{"formula": "WC", "sg": "P-6m2, No. 187", "case": "structure type WC, shear plane (10-10), shear direction [0001], other σij = 0", "xc": "r2SCAN", "interatomic distance of the most elongated W-C neighbor pair at 0% applied shear strain [angstrom]": 2.199, "interatomic distance of the most elongated W-C neighbor pair at 1.4% applied shear strain [angstrom]": 2.215, "interatomic distance of the most elongated W-C neighbor pair at 3.5% applied shear strain [angstrom]": 2.240, "interatomic distance of the most elongated W-C neighbor pair at 7% applied shear strain [angstrom]": 2.290, "interatomic distance of the most elongated W-C neighbor pair at 10.5% applied shear strain [angstrom]": 2.355, "interatomic distance of the most elongated W-C neighbor pair at 12.2% applied shear strain [angstrom]": 2.399}